Crystal  Symmetry  Case  Theory  Result
RaPbSn  P3m1  -  DFT-r2SCAN  theoretical energy gap 0.14 eV
Au2SnS3  Cmc2_1  Mössbauer signal from 119Sn nuclei  r2SCAN+rVV10  Sn isomer shift relative to CaSnO3 or SnO2 1.47 mm/s; quadrupole splitting ΔEQ of Sn -0.48 mm/s; principal component of the electric field gradient at the tin site 5.75 ×10²¹ V/m²; Sn-site field-gradient asymmetry parameter 0.24
YSc2MgN  P4/mmm  -  DFT-r2SCAN  principal component of the electric field gradient at the yttrium site -9.95 ×10²¹ V/m²; Y-site field-gradient asymmetry parameter 0.00; principal component of the electric field gradient at the scandium site -6.54 ×10²¹ V/m²; Sc-site field-gradient asymmetry parameter 0.03; absolute value of the nuclear quadrupole coupling constant of scandium 34.8 MHz; highest zero-field quadrupole resonance frequency of the Sc nuclei 7.46 MHz
Ba3Rh8B6  Fmmm  -  DFT-r2SCAN  unscreened intraband plasma energy 2.85 eV; lowest bare plasma energy over all polarisations 2.55 eV; first (lowest) plasmon energy 12.80 eV; solar absorptance αs (opaque) 50 %; fraction of daylight transmitted by a 10-nm-thick film 30 %; hyperbolic bandwidth 0.00 eV
TaWTe4  Cm  -  r2SCAN+rVV10  D(EF) 0.38 per eV per atom
Mg2Rh2AgZn5  P4/mbm  -  DFT-r2SCAN  formation enthalpy -0.29 eV per atom
C18H14O  P2_1  -  r2SCAN+rVV10  C 2p electron count per atom (filled states) 2.8; occupied C 2p band center relative to the valence band maximum -4.88 eV; H 1s electron count per atom (filled states) 0.7; occupied H 1s band center relative to the valence band maximum -6.23 eV; O 2p electron count per atom (filled states) 4.7; occupied O 2p band center relative to the valence band maximum -4.64 eV
RbCe(SO4)2·H2O  P2_1/c  -  r2SCAN+U  C11 79.0 GPa; C12 26.6 GPa; C13 31.8 GPa; C22 35.9 GPa; C23 18.0 GPa; C33 76.1 GPa